Computed values

(10-11)-oriented CdAs2O6 surface in P-31m by r2SCAN+rVV10 -> ionization energy (IE) calculated with a semilocal XC functional 8.51 eV, electron affinity Eea calculated with a semilocal XC functional 5.43 eV